{"formula": "a shorted capacitor of wurtzite Al0.67Sc0.33N (0001) between Pt(111) electrodes", "case": "8 cation planes thick, ordered alloy with zigzag chains of the rarer cation, fcc Pt strained to fit the film, abrupt single-domain model, with Sc in place of all the outermost cations at its top interface, at the top electrode", "xc": "TASK on r2SCAN+rVV10 geometries", "remark": "the same calculation in r2SCAN+rVV10 missed its lab check; includes any change in the interface's bonding", "change in the electron barrier on polarization switching (pointing away from the electrode minus toward it) [eV]": -0.87}
{"formula": "shorted metal-ferroelectric-metal structure of Pca2_1 Hf0.5Zr0.5O2(001) with Ti-terminated TiN(111) as top and bottom electrodes", "case": "8 cation planes thick, ordered alloy, rock-salt TiN strained to fit the film, abrupt single-domain model, polarization counted from cubic fluorite, with Zr in place of all the outermost cations at its top interface, at the top electrode", "xc": "r2SCAN+rVV10", "remark": "this method missed its lab check; electrons in the film probably pin an interface's barrier; includes any change in the interface's bonding", "change in the electron barrier on polarization switching (pointing away from the electrode minus toward it) [eV]": 0.63}
{"formula": "wurtzite AlN(0001) capacitor with short-circuited Nb(111) electrodes", "case": "8 cation layers, mismatch taken up by straining the bcc Nb, abrupt interfaces, no domain walls", "xc": "PBEsol with a finer k-mesh on r2SCAN+rVV10 geometries", "remark": "the same calculation in r2SCAN+rVV10 missed its lab check; an electrode reconstructed; includes any change in the interface's bonding", "change in the electron barrier on polarization switching (pointing away from the electrode minus toward it) [eV]": -0.19}
{"formula": "zero-bias MIM junction of FE Hf0.5Zr0.5O2(001) (Pca2_1) with Au(110) on both sides", "case": "8 cation layers, ordered cation arrangement, fcc gold pseudomorphic to the film, single ferroelectric domain, abrupt junctions, P relative to centrosymmetric cubic fluorite", "xc": "PBEsol on r2SCAN+rVV10 geometries", "remark": "the same calculation in r2SCAN+rVV10 missed its lab check; the electrode is strained by up to 6.0%; an electrode reconstructed; includes any change in the interface's bonding", "change in the electron barrier on polarization switching (pointing away from the electrode minus toward it) [eV]": -0.07}
{"formula": "short-circuited metal-ferroelectric-metal capacitor with (001)-oriented Pca21 Hf0.5Zr0.5O2 and RuAl(110) electrodes", "case": "8 cation planes thick, ordered alloy, CsCl-type RuAl strained to fit the film, abrupt single-domain model, polarization counted from cubic fluorite, with 1/2 F added for each outermost cation at its top interface, at the top electrode", "xc": "spin-polarized r2SCAN+rVV10 on geometries relaxed without spin", "remark": "the same calculation in r2SCAN+rVV10 missed its lab check; includes any change in the interface's bonding", "change in the electron barrier on polarization switching (pointing away from the electrode minus toward it) [eV]": -0.65}
{"formula": "zero-bias MIM junction of FE Hf0.5Zr0.5O2(001) (Pca2_1) with W(110) on both sides", "case": "8 cation planes thick, ordered alloy, bcc W strained to fit the film, abrupt single-domain model, polarization counted from cubic fluorite, with 1/2 O removed for each outermost cation at its top interface, at the bottom electrode", "xc": "RPBE on r2SCAN+rVV10 geometries", "remark": "the same calculation in r2SCAN+rVV10 missed its lab check; includes any change in the interface's bonding", "change in the electron barrier on polarization switching (pointing away from the electrode minus toward it) [eV]": -0.55}
{"formula": "a shorted capacitor of polar (Pca21) Hf0.5Zr0.5O2 (001) between Mo(110) electrodes", "case": "8 cation planes thick, ordered alloy, bcc Mo strained to fit the film, abrupt single-domain model, polarization counted from cubic fluorite, with 1 O added for each outermost cation at its top interface, at the top electrode", "xc": "RPBE on r2SCAN+rVV10 geometries", "remark": "the same calculation in r2SCAN+rVV10 missed its lab check; includes any change in the interface's bonding", "change in the electron barrier on polarization switching (pointing away from the electrode minus toward it) [eV]": 0.27}
{"formula": "zero-bias MIM junction of FE HfO2(001) (Pca2_1) with Mo(110) on both sides", "case": "single-domain ferroelectric 10 cation planes thick, misfit taken up by straining bcc Mo, abrupt interfaces, taking P = 0 for cubic fluorite", "xc": "r2SCAN+rVV10", "remark": "this method missed its lab check; includes any change in the interface's bonding", "change in the electron barrier on polarization switching (pointing away from the electrode minus toward it) [eV]": -0.45, "effective screening length [Å]": -0.034}
{"formula": "a shorted capacitor of polar (Pca21) Hf0.5Zr0.5O2 (001) between Ir(110) electrodes", "case": "8 cation planes thick, ordered alloy, fcc Ir strained to fit the film, abrupt single-domain model, polarization counted from cubic fluorite", "xc": "TASK on r2SCAN+rVV10 geometries", "remark": "the same calculation in r2SCAN+rVV10 missed its lab check; includes any change in the interface's bonding", "change in the electron barrier on polarization switching (pointing away from the electrode minus toward it) [eV]": -0.39}
{"formula": "short-circuited Pt(111)/Hf0.5Zr0.5O2(111)/Pt(111) capacitor with the film in the ferroelectric Pca2_1 phase", "case": "6 cation planes thick, ordered alloy, fcc Pt strained to fit the film, abrupt single-domain model, polarization counted from cubic fluorite, with 1/2 N added for each outermost cation at its top interface, at the bottom electrode", "xc": "RPBE on r2SCAN+rVV10 geometries", "remark": "the same calculation in r2SCAN+rVV10 missed its lab check; an electrode reconstructed; includes any change in the interface's bonding", "change in the electron barrier on polarization switching (pointing away from the electrode minus toward it) [eV]": -0.02}
{"formula": "a shorted capacitor of polar (Pca21) Hf0.5Zr0.5O2 (001) between Mo-ended MoN(0001) electrodes", "case": "8 cation planes thick, ordered alloy, NiAs-type MoN strained to fit the film, abrupt single-domain model, polarization counted from cubic fluorite", "xc": "LDA on r2SCAN+rVV10 geometries", "remark": "the same calculation in r2SCAN+rVV10 missed its lab check; the electrode is strained by up to 8.1%; includes any change in the interface's bonding", "change in the electron barrier on polarization switching (pointing away from the electrode minus toward it) [eV]": -0.91}
{"formula": "wurtzite Al0.67Sc0.33N(0001) capacitor with short-circuited Mo(110) electrodes", "case": "8 cation planes thick, ordered alloy with zigzag chains of the rarer cation, bcc Mo strained to fit the film, abrupt single-domain model, with 1/3 N removed for each outermost cation at its top interface, at the bottom electrode", "xc": "r2SCAN+rVV10", "remark": "this method missed its lab check; includes any change in the interface's bonding", "change in the electron barrier on polarization switching (pointing away from the electrode minus toward it) [eV]": -0.37, "effective screening length [Å]": -0.015}
{"formula": "wurtzite AlN(0001) capacitor with short-circuited Pt(111) electrodes", "case": "8 cation planes thick, fcc Pt strained to fit the film, abrupt single-domain model, with 1/3 N removed and 1/3 O added for each outermost cation at its top interface, at the bottom electrode", "xc": "PBEsol with a finer k-mesh on r2SCAN+rVV10 geometries", "remark": "the same calculation in r2SCAN+rVV10 missed its lab check; an electrode reconstructed; includes any change in the interface's bonding", "change in the electron barrier on polarization switching (pointing away from the electrode minus toward it) [eV]": -0.05}
{"formula": "zero-bias MIM junction of FE Hf0.5Zr0.5O2(111) (Pca2_1) with Ru(0001) on both sides", "case": "6 cation planes thick, ordered alloy, hcp Ru strained to fit the film, abrupt single-domain model, polarization counted from cubic fluorite, with Zr in place of all the outermost cations at its top interface, at the top electrode", "xc": "r2SCAN+rVV10", "remark": "this method missed its lab check; includes any change in the interface's bonding", "change in the electron barrier on polarization switching (pointing away from the electrode minus toward it) [eV]": -0.28, "effective screening length [Å]": -0.034}
{"formula": "zero-bias MIM junction of FE HfO2(111) (Pca2_1) with Ru(0001) on both sides", "case": "6 cation planes thick, hcp Ru strained to fit the film, abrupt single-domain model, polarization counted from cubic fluorite, with 1 O removed for each outermost cation at its top interface, at the top electrode", "xc": "r2SCAN+rVV10", "remark": "this method missed its lab check; includes any change in the interface's bonding", "change in the electron barrier on polarization switching (pointing away from the electrode minus toward it) [eV]": 0.28, "effective screening length [Å]": 0.039}
{"formula": "wurtzite Al0.86Sc0.14N(0001) sandwiched between short-circuited Ti(0001) electrodes", "case": "8 cation layers thick, ordered alloy with zigzag minority-cation chains, hcp Ti strained to match the film, single domain", "xc": "PBEsol on r2SCAN+rVV10 geometries", "remark": "the same calculation in r2SCAN+rVV10 missed its lab check; an interface reacted; includes any change in the interface's bonding", "change in the electron barrier on polarization switching (pointing away from the electrode minus toward it) [eV]": -1.00}
{"formula": "wurtzite Al0.86Sc0.14N(0001) capacitor with short-circuited Ir(111) electrodes", "case": "monodomain ferroelectric 8 cation layers thick, fcc Ir strained to be commensurate with it, less abundant cation ordered into zigzag chains, sharp interfaces", "xc": "TASK on r2SCAN+rVV10 geometries", "remark": "the same calculation in r2SCAN+rVV10 missed its lab check; includes any change in the interface's bonding", "change in the electron barrier on polarization switching (pointing away from the electrode minus toward it) [eV]": -0.31}
{"formula": "shorted capacitor of polar (Pca21) Hf0.5Zr0.5O2 (001) on Ti-ended TiN(111) and under RuAl(110)", "case": "8 cation planes thick, ordered alloy, rock-salt TiN and CsCl-type RuAl strained to fit the film, abrupt single-domain model, polarization counted from cubic fluorite, at the top electrode", "xc": "RPBE on r2SCAN+rVV10 geometries", "remark": "the same calculation in r2SCAN+rVV10 missed its lab check; includes any change in the interface's bonding", "change in the electron barrier on polarization switching (pointing away from the electrode minus toward it) [eV]": -0.32}
{"formula": "wurtzite Ga0.67Sc0.33N(0001) capacitor with shorted CoAl(110) electrodes", "case": "abrupt-interface single-domain slab with 8 cation planes, minority cations forming ordered zigzag chains, film lattice imposed in plane on CsCl-type CoAl", "xc": "r2SCAN+rVV10", "remark": "this method missed its lab check; the electrode is strained by up to 6.6%; includes any change in the interface's bonding", "change in the electron barrier on polarization switching (pointing away from the electrode minus toward it) [eV]": -0.80, "effective screening length [Å]": -0.029}
{"formula": "a shorted capacitor of tetragonal (P4mm) PbTiO3 (001) between Rh(001) electrodes", "case": "16 cation planes thick, ending in TiO2 below and PbO above, fcc Rh strained to fit the film, abrupt single-domain model, at the top electrode", "xc": "spin-polarized r2SCAN+rVV10 on geometries relaxed without spin", "remark": "the same calculation in r2SCAN+rVV10 missed its lab check; carriers spilled into the film in r2SCAN+rVV10, so barriers and fields reflect a pinned band edge, not the interface; includes any change in the interface's bonding", "change in the electron barrier on polarization switching (pointing away from the electrode minus toward it) [eV]": 0.02}
{"formula": "zero-bias MIM junction of FE HfO2(001) (Pca2_1) with W(110) on both sides", "case": "8 cation planes thick, bcc W strained to fit the film, abrupt single-domain model, polarization counted from cubic fluorite, with 1/2 O added and 1/2 H added for each outermost cation at its top interface, at the top electrode", "xc": "PBEsol on r2SCAN+rVV10 geometries", "remark": "the same calculation in r2SCAN+rVV10 missed its lab check; includes any change in the interface's bonding", "change in the electron barrier on polarization switching (pointing away from the electrode minus toward it) [eV]": -0.06}
{"formula": "shorted metal-ferroelectric-metal structure of Pca2_1 Hf0.5Zr0.5O2(001) with Ta-terminated TaN(111) as top and bottom electrodes", "case": "8 cation planes thick, ordered alloy, rock-salt TaN strained to fit the film, abrupt single-domain model, polarization counted from cubic fluorite, with 1/2 O added and 1/2 H added for each outermost cation at its top interface, at the top electrode", "xc": "spin-polarized r2SCAN+rVV10 on geometries relaxed without spin", "remark": "the same calculation in r2SCAN+rVV10 missed its lab check; an electrode reconstructed; includes any change in the interface's bonding", "change in the electron barrier on polarization switching (pointing away from the electrode minus toward it) [eV]": -1.03}
{"formula": "short-circuited metal-ferroelectric-metal capacitor with (001)-oriented Pca21 ZrO2 and RuAl(110) electrodes", "case": "single-domain slab with 8 cation planes, RuAl in the CsCl structure strained to fit it, atomically abrupt interfaces, polarization measured from the cubic fluorite structure", "xc": "RPBE on r2SCAN+rVV10 geometries", "remark": "the same calculation in r2SCAN+rVV10 missed its lab check; includes any change in the interface's bonding", "change in the electron barrier on polarization switching (pointing away from the electrode minus toward it) [eV]": -0.40}
{"formula": "short-circuited Rh(111)/Hf0.5Zr0.5O2(111)/Rh(111) capacitor with the film in the ferroelectric Pca2_1 phase", "case": "6 cation planes thick, ordered alloy, fcc Rh strained to fit the film, abrupt single-domain model, polarization counted from cubic fluorite, with 1 O added for each outermost cation at its top interface, at the bottom electrode", "xc": "spin-polarized r2SCAN+rVV10 on geometries relaxed without spin", "remark": "the same calculation in r2SCAN+rVV10 missed its lab check; includes any change in the interface's bonding", "change in the electron barrier on polarization switching (pointing away from the electrode minus toward it) [eV]": 0.01}